First-principles data

With r2SCAN+U, we obtain for Ni₂MnTi₃(AsO₄)₆ (No. 146) (remark: without scattering by spins) a lattice thermal conductivity along the a axis at 300 K from the Boltzmann transport equation with r2SCAN+U of 1.79 W/(m·K), a b-axis κ_L at 300 K from the phonon BTE with r2SCAN+U of 1.79 W/(m·K), a c-axis lattice thermal conductivity at 300 K from the Boltzmann transport equation with r2SCAN+U of 1.70 W/(m·K), a maximum directional κ_L at 300 K from the r2SCAN+U phonon Boltzmann transport equation of 1.79 W/(m·K) and a r2SCAN+U BTE mean phonon thermal conductivity at 300 K neglecting phonon-isotope scattering of 1.76 W/(m·K).
With HSE06 hybrid DFT, we obtain for Zn₃TeSe₂ (No. 9) a volume of 25.0 Å³/atom.
Calculations on BaYCuTe₃ (No. 63) with AMSET without the carriers' screening of phonons (r2SCAN's bands fitted to HSE06's, with spin-orbit coupling) yield an n-type carrier mobility at 900 K computed with AMSET of 12 cm²/Vs, an n-type PF_max at 900 K calculated with AMSET of 5.7 μW/(cm K²), an n-type Seebeck coefficient S (10¹⁹ cm⁻³, 900 K, AMSET) of -360 uV/K, a ZT at optimal n-type doping (T = 900 K, assumed κ_L) of 0.38, an electron drift mobility along the second-best axis at T = 900 K from AMSET of 8 cm²/Vs and an inverse electron lifetime due to polar phonons in the impurity-free crystal at 900 K of 298.8 per ps.
With r2SCAN+rVV10, we obtain for the (150) surface of β-WB (Cmcm) a vacuum work function of 4.81 eV.